First-principles data

[LC-ωPBE-D3(BJ)/SMD//B3LYP-D4] the aqueous cleavage of the Si-N bond of Si(NH2)F2-N(SiH3)2 (a cluster model of silicon nitride) by acid hydrolysis with H3O⁺, 3 further explicit waters, etchant at 1 mol/L, associative path (remark: this method missed its lab check; ωB97M-V's Si-N barriers are far below those from measured etch rates): Gibbs free energy of activation ΔG‡ at 25 °C for the greatest climb from the reactants or any previously reached minimum = 38.6 kJ mol⁻¹, decadic logarithm of the Eyring–Polanyi rate per bond in s⁻¹ at 25 °C with etchant at 1 mol dm⁻³ = 6.0
[r2SCAN+rVV10 on rescaled rev-vdW-DF2 geometries] Br-substituted RhAl(110) (one Al replaced in the terminating Al/Rh plane), Br relaxes off the site (remark: the same calculation in rev-vdW-DF2 missed its lab check on pure metals): substitution energy of Br for Al (Br referenced to gas-phase HBr minus ½ H2, Al to solid Al) = 1.07 eV, segregation energy relative to the equivalent site 4.3 Å below the surface (negative if this site is favored) = -5.68 eV
[LDA] HfO2 with the monoclinic P21/c structure, Mg acceptors on 3.12% of the cation sublattice, O-site vacancies (1.56%) providing charge compensation, clamped to the polar phase's (001) plane at -2% biaxial strain, in its own lowest orientation, one quasi-random Hf31MgO63 cell (remark: not checked against measurements): shortest lattice parameter of the pseudocubic cell = 4.876 angstrom, length of the middle pseudocubic axis = 5.070 angstrom, longest edge of the pseudocubic cell = 5.297 angstrom
[HSE] interstitial hydrogen in amorphous indium zinc oxide (In:Zn = 1:3), 28 sampled sites that can trap electrons, Fermi level at the conduction band minimum (remark: a learned potential made the glass): fraction of sites with stable charge state +1 = 100 %
[r2SCAN-D4/SMD//B3LYP-D4] aqueous cleavage of the Zn-O bond of Zn(OH)(H2O)2-OSn(OH)3 (a cluster model of an oxide of In, Ga, Zn or Sn, such as IGZO or ITO) by oxalic acid, 3 further explicit waters, etchant at 1 mol/L, a path on which the metal first binds the new group (remark: this method missed its lab check; the vibrations don't confirm a saddle; the metal has fewer neighbors than in many solids, so may react far more easily than its film; the metal may hold too few waters; ωB97M-V's barriers on metals are below measured ones; forms with a further bridge, which can be much lower, were left out): Gibbs free energy of activation ΔG‡ at 25 °C for the greatest climb from the reactants or any previously reached minimum = 47.8 kJ mol⁻¹, decadic logarithm of the Eyring–Polanyi rate per bond in s⁻¹ at 25 °C with etchant at 1 mol dm⁻³ = 4.4
[RPBE//r2SCAN+rVV10] otherwise hydrogen-covered silicon (110) surface, reaction AsH2C(CH3)3(g) → AsHC(CH3)3* + H* (dissociative adsorption) at two top atoms that surface each other across a trough (bare Si and bare Si), 1.25 nm² cell (remark: not checked against measurements): reaction energy with the separated reactants as the zero of energy, to the product = -1.76 eV
[r2SCAN+rVV10] polar Pca2_1 Hf0.5Zr0.5O2(001) slab between two IrAl(110) electrodes held at the same potential, 8 cation planes thick, ordered alloy, CsCl-type IrAl strained to fit the film, abrupt single-domain model, polarization counted from cubic fluorite, polarized from bottom to top, with one O vacancy in the outermost layer at the bottom interface, one per 79 Å², neutral cell (remark: not checked against measurements): relaxed vacancy–Zr nearest-neighbor distance = 2.58 angstrom, relaxed vacancy–O nearest-neighbor distance = 2.39 angstrom, relaxed vacancy–Ir nearest-neighbor distance = 2.05 angstrom, relaxed vacancy–Hf nearest-neighbor distance = 2.14 angstrom, relaxed vacancy–Al nearest-neighbor distance = 1.82 angstrom
[HSE06//r2SCAN+rVV10] GaN(0001), with OH on three in four of the top Ga atoms and H2O on the rest, after adsorbing 7.6 HF per nm², 1.05 nm² cell (remark: a rebuilt layer, which a real surface needn't reach; the polar slab has an unscreened field; the starting surface has a lower form): vacuum level shift relative to the unmodified surface, referenced to the electrostatic potential deep in the slab = 0.88 eV
[HISS] N_O defect in a-In-Ga-Zn-O with a cation ratio of In:Ga:Zn = 1:2:1, at an O site originally bonded to Ga at 1.88 Å, Ga at 1.93 Å, Ga at 1.98 Å, Fermi level at the conduction band minimum, against ½N2 and ½O2 (remark: a learned potential made the glass; not checked against measurements, and a related check on crystals missed; one site in one model): ΔE_f (charge +1) = 6.11 eV
[harmonic transition-state theory on r2SCAN+rVV10//rev-vdW-DF2] *SiH3CH3 → *CH3 + *SiH3 on the Si-terminated (111) facet of C54-TiSi2 (remark: the same calculation in rev-vdW-DF2 missed its lab check on barriers): log10 of the forward rate constant in s⁻¹ at 200 °C = 3.3, log10 of the forward rate constant in s⁻¹ at 300 °C = 4.8, log10 of the forward rate constant in s⁻¹ at 400 °C = 5.8, common logarithm of the rate constant of the back reaction in s⁻¹ per site, at 300 °C and unit coverages = 5.7, log₁₀ of the surface reaction probability per collision from the gas phase at 300 °C = -7.2
[r²SCAN] antipolar orthorhombic (Pbca) HfO2 with In on 18.8% of the cation sites and compensating vacancies on 4.69% of the O sites, stress-free, one quasi-random Hf26In6O61 cell (remark: not checked against measurements): relative energy (polar Pca2_1 phase = 0) = -3.1 meV per formula unit
[RPBE//rev-vdW-DF2] decomposition of adsorbed cyclo[C(CH3)(SiH)CHCHCHCH] to adsorbed cyclo[C(CH3)(Si)CHCHCHCH] and adsorbed H on Si-terminated PtSi(011) (cell axes b < a < c) (remark: not checked against measurements): Δ_rE for separately adsorbed species = -0.49 eV
[HSE06+rVV10 on r2SCAN+rVV10 geometries] K adatom on free-standing 1L 1H-WS2 with a WS6 nanopore (one W and all six S bonded to it absent) (remark: the same calculation in r2SCAN+rVV10 missed its lab check; the empty opening is metastable): E_bind at the most favourable binding site, free-atom reference, positive when bound = 3.38 eV, energy at the top of the pass-through barrier, relative to the atom far from the sheet = -2.05 eV, lowest-energy-site energy with respect to an adatom on the pristine monolayer = -1.98 eV, E_TS for penetration vs. adatom on the pristine sheet = -0.65 eV
[ωB97M-V//PBE0-D3(BJ)] gas-phase reaction MoCl5(NiPr2) → MoCl5 + NiPr2 (remark: not checked against measurements; unsure, as CCSD(T) disagrees; spin-contaminated): BDE_298 = 83.8 kJ mol⁻¹, Gibbs free energy change of the reaction at 298 K and 1 bar = 22 kJ mol⁻¹, Gibbs free energy change of the reaction at 500 K and 1 bar = -20 kJ mol⁻¹, Gibbs free energy change of the reaction at 700 K and 1 bar = -61 kJ mol⁻¹
[HSE] low quartz (SiO2), N_O–As_Si pair, charge +1, spin 1/2, about C1 symmetry, nucleus: O with 1 Si at 1.67 Å and 1 As at 1.68 Å, 2.75 Å from the atom with the most spin: p contribution to the site's PAW-sphere spin magnetisation = 0.021 electrons
[ωB97M-V/SMD//B3LYP-D4] bond-cleaving attack of H3PO4 on the Si–O bond of the Si cluster model SiH2(SiH3)-OH in water, 3 further explicit waters, etchant at 1 mol/L, associative path (remark: this method missed its lab check): relative electronic energy of the pre-reactive complex (separated reactants set to zero) = -41.1 kJ mol⁻¹, ΔE_elec of TS1 (Si–O formation, H transfer) vs. separated reactants = -0.1 kJ mol⁻¹, ΔE_elec of the product complex vs. separated reactants = -50.2 kJ mol⁻¹